Calculated properties

trigonal Mg5 Sb4 Sr1 [P-3m1] / r2SCAN+rVV10 / heat of formation: -0.70 eV per atom
monoclinic ordered Na<sub>0.25</sub>Li<sub>0.75</sub>I [P2<sub>1</sub>] / r2SCAN+rVV10 / heat of formation: -1.36 eV per atom
orthorhombic Ag1 Pb2 Sb1 Te4 [Cmmm] / r2SCAN+rVV10 / heat of formation: -0.25 eV per atom
rhombohedral Bi2Se3 [R-3m] / r2SCAN+D4 / heat of formation: -0.44 eV per atom; vs experimental value: formation enthalpy -33.9 kcal/mol (298 K, vapour pressure)
orthorhombic Rh1 Zn2 [Cmcm] / r2SCAN meta-GGA / heat of formation: -0.43 eV per atom
monoclinic F14 Li1 Na4 Sc3 [C2/m] / r2SCAN meta-GGA / heat of formation: -3.68 eV per atom
triclinic Ba1 I4 [P-1] / r2SCAN+rVV10 / heat of formation: -1.23 eV per atom
rhombohedral As3 K1 Mn4 [R-3m] / r2SCAN+rVV10 / heat of formation: -0.51 eV per atom
rhombohedral F6 Ga1 Nb1 [R-3] / r2SCAN+rVV10 / heat of formation: -2.96 eV per atom
tetragonal Ge1 K3 Rh1 [P4/nmm] / r2SCAN meta-GGA / heat of formation: -0.27 eV per atom
triclinic B2 O7 Zn4 [P1] / r2SCAN meta-GGA / heat of formation: -1.96 eV per atom
orthorhombic Cs2 Hg3 Se4 [Ibam] / r2SCAN+rVV10 / heat of formation: -0.75 eV per atom